DFT results

We ran r2SCAN with spin–orbit coupling on tetragonal Pd$_{6}$NbTi [No. 123] and found that its Ti orbital moment for magnetization along the c axis is 0.006 μB.

We ran r2SCAN with spin–orbit coupling on cubic NiCoP [No. 216] and found that its Co orbital moment for magnetization along the c axis is 0.024 μB and its orbital magnetic moment of cobalt with spins along the a axis is 0.027 μB.

We ran r2SCAN+rVV10 on a chemically disordered alloy of Mg$_{x}$Mn$_{1-x}$Se (x = 0.5) [No. 186] and found that its average magnitude of the local Mn spin moment (atomic spheres) is 4.28 μB.

When the W$_{Nb}$ defect in double perovskite NbInSr$_{2}$O$_{6}$ [No. 14] (in the growth that favours it most) is calculated with r2SCAN with HSE06 band edges, the defect formation energy E^f for a mid-gap Fermi level is -0.69 eV.

When the v$_{C}^{0}$ defect in diyttrium carbide electride [No. 166] (C-rich) is calculated with r2SCAN+rVV10, the defect formation enthalpy ΔH$_{f}$ is 1.73 eV.

We ran r2SCAN with HSE06's shift on amorphous Ga19Se81 and found that its theoretical Tauc optical gap is 1.373 eV.

When rhombohedral Pu$_{3}$URb$_{4}$S$_{8}$ [No. 166] is calculated with r2SCAN+rVV10, the n(Rb 4p) per atom summed over filled states is 6.0, the occupied Rb 4p band center relative to the valence band maximum is -12.13 eV, the n(U 6d) per atom summed over filled states is 2.0, the n(U 5f) per atom summed over filled states is 3.1, the occupied U 5f band center relative to the valence band maximum is -0.50 eV and the n(Pu 6d) per atom summed over filled states is 2.0.

We ran r2SCAN on Sr4BiO6 [R-3c] and found that its E$_{form}$ is -2.45 eV/atom.